Computed values

compound, system, method, remark, smallest-magnitude principal value of the ¹¹B hyperfine tensor [MHz], intermediate-magnitude principal value of A(¹¹B) [MHz], largest-magnitude principal value of A(¹¹B) [MHz], part of the ¹¹B hyperfine constant a_iso due to core-electron spin polarization [MHz]
cubic boron nitride, "Zn dopant on a B site, charge +1, spin 1, about C3v symmetry, nucleus: B with 4 N at 1.52 to 1.57 Å, 1.52 Å from the atom with the most spin, mean of 3 alike", hybrid DFT (HSE06), in a test radical the isotropic part was over 25% off the all-electron value, -5.69, -6.79, -7.76, 0.49